Co(iPr-DAD)2/purge/SiH4/purge/H2/purge cycle for thermal ALD of CoSi on Co/Si-terminated CoSi(100), doses: 10 Pa for 2 s then 100 Pa for 10 s then 100 Pa for 10 s, with 5 s purges, iPr-dad: 1,4-diisopropyl-1,4-diazabutadiene | a mean-field microkinetic model on r2SCAN+rVV10//rev-vdW-DF2 (worse than guessing on published processes) (remark: this model missed its lab check; growth from the precursor alone may be false; the model has no sink for the precursor's carbon, so any that stays limits growth; the slab's lower magnetic state isn't used; self-limited growth, off the film's composition) | net growth per cycle (GPC) of Co at 300 °C: 1.2 atoms/nm² | net growth per cycle (GPC) of Si at 300 °C: 2.3 atoms/nm² | net growth per cycle (GPC) of Co at 400 °C: 1.2 atoms/nm² | net growth per cycle (GPC) of Si at 400 °C: 2.5 atoms/nm²